Computed values

At the vdW-DF-cx level, magnesium cadmium mercury selenide (Mg2Cd2HgSe5) in C2 shows a hole mass (harmonic mean over directions) of 0.329 m_e.